* rutile GeO2 in P42/mnm, N on O's site next to N on O's site, charge -1, spin 1/2, about C1 symmetry, nucleus: Ge with 2 N at 1.83 to 1.91 Å and 4 O at 1.89 to 2.00 Å, 1.91 Å from the atom with the most spin: DD-PBE0 on HSE06 geometries ⁷³Ge quadrupolar coupling constant -33.5 MHz, atomic spin population (Voronoi partitioning) -0.009 electrons